First-principles data

Q: What does learned potential, on a structure that it relaxed and DFT didn't give for the (100) facet of gamma′-AlNi3 [#221] (slab: large)?
A: The C adsorption energy from a machine-learned potential (geometry optimized with that potential, not DFT) is 0.40 eV, the O adsorption energy from a machine-learned potential (geometry optimized with that potential, not DFT) is -0.62 eV and the adsorption energy of C relative to that of O from a machine-learned potential, on a structure relaxed with that potential rather than DFT is 1.02 eV.

Q: What does learned potential, on a structure that it relaxed and DFT didn't give for the (0001) facet of Hf9Be8Te8 [#164]?
A: The C adsorption energy from a machine-learned potential (geometry optimized with that potential, not DFT) is 2.17 eV.